At the r²SCAN level, Ir1 Mg2 O6 Zn1 (space group R3) shows a theoretical bandgap of 0.0 eV.